Simulation summary

We ran MS2 on HfCuGa [P63mc] and found that its density is 10.95 g/cm³ and its states at Fermi level is 0.22 per eV per atom. We ran r²SCAN on Ba2NbO4 [I4/mmm] and found that its density is 6.36 g/cm³, its energy above competing phases is 6 meV/atom, its cohesive energy is 6.15 eV/atom and its states at Fermi level is 0.30 per eV per atom. We ran r²SCAN+U on tetragonal Ce$_8$Gd$_2$O$_{19}$ [P-4m2] and found that its density is 7.17 g/cm³ and its energy above competing phases is 30 meV/atom. When monoclinic Ba$_3$P$_2$Se$_8$ [P2$_1$/c] is calculated with r²SCAN+rVV10, the density is 4.83 g/cm³, the energy above competing phases is 7 meV/atom and the cohesive energy is 4.03 eV/atom. When orthorhombic TiAlSi [Cmcm] is calculated with r²SCAN, the density is 3.83 g/cm³, the energy above competing phases is 55 meV/atom, the cohesive energy is 4.82 eV/atom and the states at Fermi level is 0.37 per eV per atom. When orthorhombic SrMg$_5$Hg$_2$ [Immm] is calculated with r²SCAN, the density is 5.07 g/cm³, the energy above competing phases is 10 meV/atom, the cohesive energy is 1.68 eV/atom and the states at Fermi level is 0.46 per eV per atom. We ran r²SCAN on n = 3 Ruddlesden–Popper Sr$_4$Ti$_3$O$_{10}$ and found that its density is 5.06 g/cm³, its energy above competing phases is -1 meV/atom and its cohesive energy is 6.32 eV/atom. When filled skutterudite CeFe4P12 [Im-3] is calculated with r²SCAN, the density is 5.22 g/cm³, the energy above competing phases is -41 meV/atom and the cohesive energy is 4.32 eV/atom. When tetragonal Cd$_2$MnTe$_3$ [I-4m2] is calculated with r²SCAN, the density is 5.41 g/cm³, the energy above competing phases is 1 meV/atom and the cohesive energy is 2.60 eV/atom. We ran r²SCAN on LaAgNb2O7 [P4/mmm] and found that its density is 4.93 g/cm³, its energy above competing phases is 60 meV/atom and its cohesive energy is 6.36 eV/atom. When tetragonal Ag$_2$CuSbS$_4$ [I-4] is calculated with r²SCAN, the density is 4.90 g/cm³, the energy above competing phases is 12 meV/atom and the cohesive energy is 3.22 eV/atom. We ran r²SCAN+rVV10 on rhombohedral Cu$_9$S$_5$ and found that its density is 5.99 g/cm³, its energy above competing phases is 71 meV/atom, its cohesive energy is 3.92 eV/atom and its states at Fermi level is 0.33 per eV per atom. Experiment gives Cu9S5 (digenite) a density of 5.6 g/cm³. When trigonal Ti$_2$SnO$_6$ [P-31m] (spin-unpolarized) is calculated with r²SCAN, the density is 5.32 g/cm³ and the cohesive energy is 6.09 eV/atom. We ran r²SCAN+rVV10 on tetragonal CdAs$_2$ [I4$_1$22] and found that its density is 5.83 g/cm³, its energy above competing phases is -25 meV/atom and its cohesive energy is 2.62 eV/atom. When CdAs2 (I4122) is measured, the density is 5.86 g/cm³ (293 K). We ran r²SCAN+rVV10 on tetragonal CdBeS$_2$ [I-42d] and found that its density is 4.09 g/cm³, its energy above competing phases is 29 meV/atom and its cohesive energy is 3.82 eV/atom. When monoclinic Rb$_8$Co$_3$O$_8$ [C2/m] is calculated with r²SCAN, the density is 3.68 g/cm³, the energy above competing phases is 6 meV/atom and the cohesive energy is 3.66 eV/atom.